the intermediate in the aqueous cleavage of the Zn-O bond of Zn(OH)(H2O)2-OGa(OH)2(H2O) (a cluster model of an oxide of In, Ga, Zn or Sn, such as IGZO or ITO) by HF, 3 further explicit waters, etchant at 1 mol/L, a path on which the metal first binds the new group; at this point: with the bond whole and a new group other than water on the metal by B3LYP-D4/C-PCM → angle between the new bond and the bond to the leaving group 94 degrees